Ag3 Pt2 (R-3m), (10-11) face, 7.2 Å film / HSE12s / workfunction: 4.7 eV
ZrPd2In, (110) film, about 7 Å thick, with Ga for the outermost In / LDA / workfunction: 4.2 eV
SiTe (silicon monotelluride) (R-3m), nanosheet, 2 layers / r2SCAN+rVV10 (remark: doubtful) / workfunction: 3.9 eV
Si3 V1 W4 (I4/mcm), (101) face, 6.4 Å film / PBEsol / workfunction: 4.6 eV
Ba1 Co1 Ni1 P2, (100)-oriented film, about 8 Å thick, with Eu for the outermost Ba / PBEsol / workfunction: 4.2 eV
Ga1 Rh1 Sr1 (P4/nmm), (101) face, 3.7 Å film / HSE06 / workfunction: 3.2 eV
La1 N1 Rh2 Si2 (I4/mmm), (100) face, 6.0 Å film / r2SCAN+SOC / workfunction: 3.9 eV
inverse Heusler Mn2CoGa (F-43m), (110) face, 8.0 Å film / N12 (remark: doubtful) / workfunction: 4.3 eV